InCu2Eu2 (Immm, #71) was studied in HSE06, where its density of states within about 0.2 eV of the Fermi level equals 0.442 states/eV per atom, its spin polarisation near the Fermi level equals -9.80 % and its largest spin moment on one atom equals 7.006 μB.

Ti4SiN3 (R-3m, #166) was studied in LDA, where its density of states within about 0.2 eV of the Fermi level equals 0.548 states/eV per atom.

Ga2AuCu3Ca4 (Cm, #8) (ε_biax = -1% in the (001) plane) was studied in HSE06, where its density of states within about 0.2 eV of the Fermi level equals 0.354 states/eV per atom, its energy relative to the unstrained cell equals 1.518 meV/atom and its mean in-plane stress, positive in tension equals -1.156 GPa.

Within LDA (VWN), ordered Mg0.5Hg0.5SnTe2 (P2/m, #10) is found to have a density of states within about 0.2 eV of the Fermi level of 0.301 states/eV per atom.